Computed values

PBE+D3(BJ) predicts that a (10-10) thin film of zinc sulfide (ZnS) (about 13 Å thick, with Te for the outermost S) has a valence band maximum below the vacuum level of 4.45 eV. DFT-PBEsol predicts that inverse Heusler Mn2CoAl (space group F-43m) (remark: doubtful) has a max. atomic spin moment ms of 2.416 μ_B. DFT-PBEsol gives substitutional Cd on the Al site (site 1 of 2) in rhombohedral ordered Ga0.5Al0.5As0.25Sb0.75 (space group R3m) (1 in 8) a substitution energy of 0.71 eV. MACE-MPA-0+D3(BJ) (machine-learned potential) predicts that monoclinic ordered H2Cd0.5Zn0.5O2 (space group P2/m) has a Voigt–Reuss–Hill shear modulus of 26.58 GPa, a Young's modulus E in the Hill approximation of 69.16 GPa and a Poisson's ratio (Voigt–Reuss–Hill average) of 0.301. DFT-PBEsol gives the (110) surface plane of α-thorium silicate (10.1 Å film) an EA of 2.82 eV. DFT-r2SCAN gives a neutral N vacancy in MoN (space group P63/mmc) (32-atom cell) a N(E) within ~0.4 eV of EF of 0.400 states/eV per atom. DFT-PBE predicts that the (111) surface plane of silicon (Si) (12.6 Å film, hydrogen-capped) has a calculated bandgap of 1.01 eV. When bulk Si (cubic, Fd-3m) is measured, the band gap is 1.12 eV (298 K). DFT-PBEsol gives orthorhombic PtNiSi2 (space group Pmc2_1) a cell volume per atom of 13.3 Å3/atom. SevenNet-l3i5 (machine-learned potential) predicts that substitutional Ti on the Ga site (4-fold site) in monoclinic GaAlO3 (space group Cm) (1 in 6) has a substitution energy of -1.63 eV. DFT-r2SCAN gives a neutral vacant P site in trigonal B3PSb2 (space group P3m1) (under +1% of biaxial strain in the (0001) plane ({111} on the underlying cubic axes), 54-atom cell) a calculated energy separation between the highest filled and lowest empty states of 0.000 eV. DFT-PBEsol gives the (100) surface plane of monoclinic TiMoGe2Si2 (space group C2) (8.4 Å film) a N(E) within ~0.2 eV of EF of 0.560 states/eV per atom. DFT-PBE gives a neutral vacant Rh site in trigonal RhPt2 (space group P-3m1) (under +1.5% of biaxial strain in the (0001) plane ({111} on the underlying cubic axes), 27-atom cell) a N(E) within ~0.4 eV of EF of 1.637 states/eV per atom. DFT-PBE gives HfNi2Si2 (space group I4/mmm) a N(E) within ~0.4 eV of EF of 0.526 states/eV per atom. MACE-MPA-0 (machine-learned potential) gives monoclinic PtIr2PdGe2Si2 (space group Pm) a cell volume per atom of 15.5 Å3/atom. DFT-PBE predicts that the (110) surface of HfSiO4 (space group I41/amd) (4.7 Å film) (remark: doubtful: it includes the strain energy of another functional's geometry) has a specific surface energy of 1.20 J/m^2. DFT-PBE predicts that the (10-11) surface plane of trigonal LaAl2Pb2 (space group P-3m1) (10.9 Å film) has a calculated bandgap of 0.00 eV. DFT-PBE predicts that the (111) surface of Ni (space group Fm-3m) (16.3 Å film) has a magnetic moment of 0.65 Bohr magnetons per atom. DFT-PBE predicts that substitutional O on the F site (2-fold site) in monoclinic Y4As3F3 (space group P2/m) (8.33% O) has a lattice parameter a of 5.995 Å, a b-axis length of 4.388 Å, a unit-cell edge length c of 8.971 Å, an average nearest-neighbor distance at the 2-coordinate dopant site of 1.993 Å and a relative change in mean atomic volume of -0.399 %. DFT (LDA) predicts that the (101) surface of rutile GeO2 (space group P42/mnm) (9.6 Å film) has a valence band maximum below the vacuum level of 7.80 eV. PW91 predicts that substitutional N on the O site (next to 2 Ta) in orthorhombic TaNbO5 (space group Pmn2_1) (10% N) has a net spin magnetisation per cell of 1 μ_B and a max. atomic spin moment ms of 0.322 μ_B. DFT-PBE gives a (100) thin film of ordered Hf0.5Ti0.5O2 (about 8 Å thick, with Se for the outermost O) an EA of 4.37 eV. RPBE gives the (110) surface of ZnTe (space group F-43m) (12.9 Å film) a calculated bandgap of 1.90 eV. Experimentally, bulk ZnTe (F-43m) has a band gap of 2.26 eV (298 K). DFT-r2SCAN gives the (0001) surface plane of alpha-quartz silica (space group P3_221) (5.5 Å film) an EA of 4.38 eV. In the lab, SiO2 (amorphous) shows an electron affinity of 0.9 eV (300 K, approximate). PBE+D3(BJ) predicts that substitutional Pb on the Bi site in hexagonal BiVS4 (space group P-6m2) (1 in 4) has a N(E) within ~0.4 eV of EF of 0.692 states/eV per atom. r2SCAN+SOC predicts that the (111) surface plane of cubic TiGa3 (space group Pm-3m) (11.4 Å film) has a calculated bandgap of 0.00 eV. When bulk TiGa3 (tetragonal, I4/mmm) is measured, the band gap is 0 eV (a metal, no gap). DFT-PBEsol gives a neutral Mo-on-Ta antisite defect (site 1 of 2) in trigonal TaMoN2 (space group P3m1) (32-atom cell, from the pure elements) an energy of formation of 0.91 eV. PET-MAD-S 1.6 (machine-learned potential) predicts that the (110) surface plane of B2 ScRu (13.6 Å film) has a specific surface energy of 2.14 J/m^2. DFT-PBEsol predicts that the (010) surface plane of orthorhombic TaAl (space group Cmmm) (14.8 Å film) (remark: doubtful: it includes the strain energy of another functional's geometry) has a specific surface energy of 2.22 J/m^2. PET-MAD-S 1.6+D3(BJ) (machine-learned potential) predicts that a free-standing 2D crystal of monoclinic ordered SnS0.5Se1.5 (space group Pc) (1 layer) has a cleaving energy of 0.30 J/m^2. DFT (LDA) gives the (11-20) surface of ZnSiN2 (space group R3m) (4.5 Å film) a valence band maximum below the vacuum level of 5.81 eV. revPBE gives Li2Sc2TeSe3 (space group R3m) a cell volume per atom of 29.7 Å3/atom. TPSS predicts that monoclinic ordered Au2PbAs0.5PSb0.5 (space group Cm) has a N(E) within ~0.4 eV of EF of 0.346 states/eV per atom.